DFT results

We ran DFT (r2SCAN) on a (011) slab of orthorhombic O<sub>12</sub>W<sub>3</sub>Y<sub>2</sub> [Pbcn] (top layer 2 O (out of 3 O), then W (out of WO), O (out of WO), O, O, O, O, O (out of 3 O), O, Y<sub>2</sub>W<sub>2</sub>, 6 O, Y<sub>2</sub>W<sub>2</sub>, O, 3 O, O, O, O, O, WO, WO, O, O, O, O, 3 O and O) and found that its filled surface states above valence top is 0.51 eV and its tensile surface stress averaged over directions is 0.5 N/m. We ran DFT (r2SCAN) on the (110) surface of SiO2 [Fd-3m] (ending in half a plane of O over SiO) and found that its filled surface states above valence top is 2.80 eV, its empty surface states below conduction bottom is 0.61 eV and its tensile surface stress averaged over directions is 0.9 N/m. When a (221) slab of CuO<sub>4</sub>W [P-1] (top layer half a plane of O, then half a plane of O and CuO) is calculated with DFT (r2SCAN), the filled surface states above valence top is 0.27 eV and the tensile surface stress averaged over directions is 0.9 N/m. When a (110) slab of CsOH·2H<sub>2</sub>O [Pca2<sub>1</sub>] (top layer 2 H (out of OH<sub>2</sub>), then OH<sub>3</sub> (out of O<sub>2</sub>H<sub>4</sub>), half a plane of H, OH (out of O<sub>2</sub>H<sub>4</sub>), O (out of OH<sub>2</sub>) and OH) is calculated with DFT (r2SCAN), the filled surface states above valence top is 0.54 eV and the tensile surface stress averaged over directions is 0.1 N/m. We ran DFT (r2SCAN) on a (10-10) slab of C<sub>3</sub>Ca<sub>3</sub>IrN<sub>3</sub> [P6<sub>3</sub>/m] (top layer N, then Ca) and found that its filled surface states above valence top is 0.12 eV and its tensile surface stress averaged over directions is 0.9 N/m. When the (110) surface of PbF2 [Fm-3m] (ending in half a plane of PbF2 over PbF2) is calculated with DFT (r2SCAN), the filled surface states above valence top is 0.13 eV and the tensile surface stress averaged over directions is 0.3 N/m. We ran DFT (r2SCAN) on a (110) slab of KO<sub>12</sub>P<sub>4</sub>Sm [C2/c] (top layer O, then Sm) (remark: 4f levels left out) and found that its filled surface states above valence top is 0.50 eV and its tensile surface stress averaged over directions is -1.1 N/m. We ran DFT (r2SCAN) on a (10-14) slab of LiNO<sub>3</sub> [R-3c] (top layer O, then LiNO) and found that its filled surface states above valence top is 0.33 eV and its tensile surface stress averaged over directions is 0.6 N/m. When a (011) slab of ClO<sub>4</sub>Sr<sub>2</sub>V [Pbcm] (top layer O, then Cl) is calculated with DFT (r2SCAN), the filled surface states above valence top is 0.47 eV, the empty surface states below conduction bottom is 0.16 eV and the tensile surface stress averaged over directions is 1.2 N/m. When a (-111) slab of C<sub>12</sub>H<sub>12</sub>BN<sub>8</sub>Tl [P-1] (top layer N (out of C<sub>2</sub>N<sub>2</sub>H), then H (out of C<sub>2</sub>H), CH (out of CH<sub>2</sub>), C, H, H (out of CH<sub>2</sub>), 2 H, 2 C (out of C<sub>2</sub>H), C<sub>2</sub>NH (out of C<sub>2</sub>N<sub>2</sub>H) and N) is calculated with r2SCAN+rVV10, the filled surface states above valence top is 0.47 eV, the empty surface states below conduction bottom is 0.32 eV and the tensile surface stress averaged over directions is 0.1 N/m. When a (11-22) slab of Al<sub>2</sub>O<sub>9</sub>Se<sub>3</sub> [P6<sub>3</sub>/m] (top layer O (out of SeO), then 2 O (out of 3 O), SeO, 2 Al (out of Al<sub>2</sub>SeO), SeO (out of Al<sub>2</sub>SeO), O (out of 3 O), Se (out of SeO) and 3 O) is calculated with DFT (r2SCAN), the filled surface states above valence top is 0.44 eV and the tensile surface stress averaged over directions is 0.5 N/m. When a (010) slab of wurtz-stannite AgCd<sub>2</sub>GaS<sub>4</sub> (top layer Cd<sub>2</sub>S<sub>2</sub>, then GaS) is calculated with DFT (r2SCAN), the filled surface states above valence top is 0.16 eV and the tensile surface stress averaged over directions is 0.1 N/m. We ran DFT (r2SCAN) on the (210) surface of Mg3HgS4 [P-43m] (ending in half a plane of Mg over S) and found that its filled surface states above valence top is 0.45 eV and its tensile surface stress averaged over directions is 0.4 N/m. When the (010) surface of RuPSe [P21/c] (ending in PSe over Ru) is calculated with DFT (r2SCAN), the filled surface states above valence top is 0.17 eV and the tensile surface stress averaged over directions is 0.1 N/m. When the (010) surface of Ca2B6O11 [P21/c] (ending in O over Ca, O and BO) is calculated with DFT (r2SCAN), the filled surface states above valence top is 0.36 eV, the empty surface states below conduction bottom is 0.48 eV and the tensile surface stress averaged over directions is 0.3 N/m. We ran DFT (r2SCAN) on a (11-1) slab of BaC<sub>2</sub>N<sub>2</sub>S<sub>2</sub> [C2/c] (top layer S, then C) and found that its filled surface states above valence top is 0.21 eV and its tensile surface stress averaged over directions is 0.2 N/m. When a (10-1) slab of monoclinic Nb<sub>2</sub>O<sub>6</sub>Sr (top layer O (out of Nb<sub>2</sub>O), then O, O, O, 2 Nb (out of Nb<sub>2</sub>O) and O) is calculated with DFT (r2SCAN), the filled surface states above valence top is 0.36 eV and the tensile surface stress averaged over directions is 1.4 N/m. We ran r2SCAN+U on a (010) slab of BaF<sub>4</sub>OV [Fdd2] (top layer F, then OF) and found that its filled surface states above valence top is 0.13 eV and its tensile surface stress averaged over directions is 0.5 N/m. When a (10-10) slab of Al<sub>3</sub>NbO<sub>14</sub>Si<sub>2</sub>Sr<sub>3</sub> [P321] (top layer O, then Sr) is calculated with DFT (r2SCAN), the filled surface states above valence top is 1.02 eV and the tensile surface stress averaged over directions is -1.4 N/m. When the (10-1) surface of Lu2SiO5 [P21/c] (ending in O over O, O and Lu) is calculated with DFT (r2SCAN), the filled surface states above valence top is 0.19 eV, the empty surface states below conduction bottom is 0.13 eV and the tensile surface stress averaged over directions is 1.9 N/m. We ran DFT (r2SCAN) on a (001) slab of Na<sub>3</sub>O<sub>11</sub>P<sub>3</sub>Th [P-1] (top layer half a plane of O, then Na) and found that its filled surface states above valence top is 0.63 eV, its empty surface states below conduction bottom is 0.12 eV and its tensile surface stress averaged over directions is 1.5 N/m. When a (112) slab of BaFGaO<sub>4</sub>Sr<sub>2</sub> [I4/mcm] (top layer half a plane of Ga<sub>2</sub>F<sub>2</sub>, then O) is calculated with DFT (r2SCAN), the filled surface states above valence top is 0.27 eV, the empty surface states below conduction bottom is 1.02 eV and the tensile surface stress averaged over directions is 0.9 N/m. We ran r2SCAN+rVV10 on a (211) slab of CsHS [I4/m] (top layer H, then Cs<sub>2</sub>S<sub>2</sub>, H and H) and found that its filled surface states above valence top is 0.16 eV and its tensile surface stress averaged over directions is 0.2 N/m. When a (001) slab of CuLaN<sub>4</sub>Zr<sub>2</sub> [Cmcm] (top layer half a plane of LaCuN, then N) is calculated with DFT (r2SCAN), the filled surface states above valence top is 0.15 eV and the tensile surface stress averaged over directions is 0.3 N/m. When a (010) slab of IrP<sub>2</sub> [P2<sub>1</sub>/c] (top layer P, then Ir) is calculated with DFT (r2SCAN), the filled surface states above valence top is 0.63 eV and the tensile surface stress averaged over directions is 0.5 N/m. We ran DFT (r2SCAN) on a (010) slab of BaF<sub>4</sub>Mg [Cmc2<sub>1</sub>] (top layer F, then F and Ba) and found that its filled surface states above valence top is 0.32 eV and its tensile surface stress averaged over directions is 0.5 N/m. We ran r2SCAN+U on the (001) surface of BaFe2(P2O7)2 [P-1] (ending in O over PO) and found that its filled surface states above valence top is 1.02 eV, its empty surface states below conduction bottom is 0.15 eV and its tensile surface stress averaged over directions is 1.1 N/m. When a (011) slab of Gd<sub>2</sub>O<sub>14</sub>S<sub>2</sub>Te<sub>2</sub>Zn [P-1] (top layer O, then half a plane of S<sub>2</sub>O<sub>2</sub>, O, O and Gd) is calculated with DFT (r2SCAN), the filled surface states above valence top is 0.82 eV and the tensile surface stress averaged over directions is 0.6 N/m. When a (011) slab of ClKO<sub>3</sub> [Pnma] (top layer O, then O and Cl) is calculated with DFT (r2SCAN), the filled surface states above valence top is 0.15 eV and the tensile surface stress averaged over directions is 0.3 N/m. When a (10-10) slab of As<sub>2</sub>O<sub>6</sub>Sr [P-31m] (top layer half a plane of SrO<sub>2</sub>, then As) is calculated with DFT (r2SCAN), the filled surface states above valence top is 0.62 eV and the tensile surface stress averaged over directions is 0.2 N/m. We ran DFT (r2SCAN) on the (100) surface of GdMoO4Cl [C2/m] (ending in O over Cl and Mo) and found that its filled surface states above valence top is 0.64 eV and its tensile surface stress averaged over directions is 1.0 N/m. We ran DFT (r2SCAN) on the (331) surface of ThO2 [Fm-3m] (ending in O over Th) and found that its filled surface states above valence top is 0.16 eV, its empty surface states below conduction bottom is 0.51 eV and its tensile surface stress averaged over directions is 1.8 N/m.